Ba1 Cr2 O6 Sr1 [Fm-3m, cubic] / PBEsol (remark: not the ground state) / electronic density of states near the Fermi level (within about 0.2 eV): 0.714 states/eV per atom / spin polarisation of the electronic states near the Fermi level: 90.92 % / maximum atom-resolved spin moment: 1.828 μ_B
rock-salt HfC [Fm-3m, cubic], uniaxial [001] strain of -1% / PBEsol / electronic density of states near the Fermi level (within about 0.2 eV): 0.144 states/eV per atom / strain energy: 1.954 meV/atom / uniaxial stress (tension positive): -5.257 GPa
Hf1 Mo1 S2 Te2 [P3m1, trigonal] / PBEsol / electronic density of states near the Fermi level (within about 0.2 eV): 0.409 states/eV per atom
rock-salt ZrN [Fm-3m], +2% uniaxial strain along [110], other dimensions held / PW91 / electronic density of states near the Fermi level (within about 0.2 eV): 0.343 states/eV per atom / average band velocity magnitude at E_F: 9.917 10⁵ m/s / strain energy: 6.134 meV/atom / uniaxial stress (tension positive): 8.146 GPa
Nb1 O6 Pb2 Ti1 [P4/mmm, tetragonal], under 2.5 GPa pressure / WC / electronic density of states near the Fermi level (within about 0.2 eV): 0.234 states/eV per atom
Mo3 N4 Ti1 [P2/m, monoclinic], in the HfMo3N4 lattice / PBE / electronic density of states near the Fermi level (within about 0.2 eV): 0.484 states/eV per atom
Be1 C1 Ge1 Te1 [I2_12_12_1, orthorhombic] / PBEsol (remark: doubtful) / electronic density of states near the Fermi level (within about 0.2 eV): 0.159 states/eV per atom
C1 Si1 Sn2 [Cm, monoclinic] / r²SCAN+rVV10 (remark: doubtful: the k-mesh, or the interpolation on it, may be too coarse) / electronic density of states near the Fermi level (within about 0.2 eV): 0.273 states/eV per atom
Ag1 Ga1 O6 V2 [P4/mmm, tetragonal] / rSCAN / electronic density of states near the Fermi level (within about 0.2 eV): 0.313 states/eV per atom
rock-salt YBi [Fm-3m] / PBE / electronic density of states near the Fermi level (within about 0.2 eV): 0.150 states/eV per atom / average band velocity magnitude at E_F: 7.116 10⁵ m/s / arithmetic mean of the Voigt and Reuss shear moduli: 30.80 GPa / Hill-averaged Young's modulus: 78.05 GPa / stiffness matrix element C11: 132.4 GPa / stiffness matrix element C12: 17.60 GPa
Mo1 S2 Se2 V1 [P-6m2, hexagonal] / LDA / electronic density of states near the Fermi level (within about 0.2 eV): 0.565 states/eV per atom / maximum atom-resolved spin moment: 0.001 μ_B / spin polarisation of the electronic states near the Fermi level: -30.22 %
RuCu [Cmmm] / PBEsol / electronic density of states near the Fermi level (within about 0.2 eV): 1.294 states/eV per atom / average band velocity magnitude at E_F: 3.596 10⁵ m/s
Be4 Ga1 Re1 [F-43m, cubic], uniaxial [111] strain of +3% / PBEsol / electronic density of states near the Fermi level (within about 0.2 eV): 0.503 states/eV per atom / uniaxial stress (tension positive): 2.950 GPa
As1 Sb1 [P4/mmm, tetragonal] / PBE / electronic density of states near the Fermi level (within about 0.2 eV): 0.488 states/eV per atom
Al1 Ni1 [R-3m, rhombohedral], (0001) in-plane biaxial strain of +4.5%, no out-of-plane cell relaxation / PBEsol / electronic density of states near the Fermi level (within about 0.2 eV): 0.403 states/eV per atom / average band velocity magnitude at E_F: 6.434 10⁵ m/s / strain energy: 45.57 meV/atom / average of the two in-plane principal stresses (tension taken as positive): 12.12 GPa
ordered Sn0.5Ge1.5Pb [I-4m2, tetragonal], (001) biaxial strain, ε = -0.75% / PBE / electronic density of states near the Fermi level (within about 0.2 eV): 0.155 states/eV per atom / strain energy: 0.619 meV/atom / average of the two in-plane principal stresses (tension taken as positive): -0.418 GPa